At the PBEsol+DMFT level, PtPd4Se8 (space group R-3m) shows a largest lasting magnetic moment of any d shell in the paramagnetic regime of 0.074 μ_B and a largest instantaneous d-shell magnetic moment of 0.982 μ_B.

According to r²SCAN, the neutral V_S defect (site 7 of 8) in Mo2 S8 Ti1 W1 (space group P3m1, trigonal) (36-atom cell) has an electronic DOS in a window of about ±0.4 eV centered on the Fermi energy of 0.187 states/eV per atom.

At the r2SCAN+SOC level, the neutral V_Ti defect (site 3 of 3) in Al2 C4 Ta1 Ti5 (space group P-3m1, trigonal) (48-atom cell, from the pure elements) (remark: doubtful: it includes the strain energy of another functional's geometry) shows a formation energy E_f of 7.7 eV.

At the LDA level, the neutral V_Na defect in beta-sodium azide (32-atom cell) (remark: doubtful: the moment doesn't fit the electron count, so bands are partly filled on this k-mesh) shows a calculated largest gap near EF of 4.002 eV and a calculated HOMO-LUMO energy gap ΔEHL of 0.000 eV.